With DFT-PBEsol, we obtain for Au at the Pt position (AuPt) (site 1 of 4) in Sc2Pt9Ni (P4/mmm, No. 123) (1 in 18) a unit-cell parameter a of 3.922 angstrom, a unit cell dimension c of 11.74 angstrom, a mean dopant–neighbour distance over the 12 closest atoms of 2.753 angstrom and a volume change per atom of 0.592 %.